First-principles data

## L21 AlMn$_{2}$V
PBEsol+DMFT results
largest lasting moment of a d shell in the paramagnet: 0.891 μB
largest instantaneous moment of a d shell: 2.143 μB
mass enhancement of the quasiparticles: 2.019